Calculated properties

Si on C's site near the interface of nitrided SiO2 on the polar faces of 4H-SiC, 3.1 Å into the 4H-SiC from interface 2, the C face, (000-1), of 4H-SiC against nitrided SiO2, at a site bonded to 4 Si | HISS (remark: one site in one model; a metastable level in HSE06; includes a wider rearrangement of the stack; not converged with the cell's size; a broken-symmetry spin state; the same calculation in HSE06 missed its lab check) | Fermi level above the 4H-SiC VBM at which charge states +3 and +2 have equal formation energy 0.57 eV